Calculated properties

[rev-vdW-DF2] AlH(CH3) adsorbed on Al-terminated γ-TiAl(110) precovered with 3.7 CH3CH(CH3)O per nm², cell cross-section 1.37 nm^2 (remark: this method missed its lab check on clean surfaces; the layer rearranges into a higher form than its reference, and a lower one may exist; the search may have missed a lower arrangement of the layer): reaction energy for formation from Al(s) and CH4(g) = -0.78 eV, adsorption energy penalty vs. the clean surface (positive = weaker binding) = -0.48 eV
[r2SCAN+rVV10] β-Si3N4(10-10) surface bearing 4.5 NH2 and 4.5 NH per nm², with 3.0 HCl per nm² adsorbed, 1.32 nm^2 surface supercell (remark: from a provisional projection): mean ICOHP of the intact N–Si back bonds before modification, for surface N bonded to 1 H of the added atoms = -8.27 eV, mean ICOHP of the intact N–Si back bonds after modification, for surface N bonded to 1 added H = -6.55 eV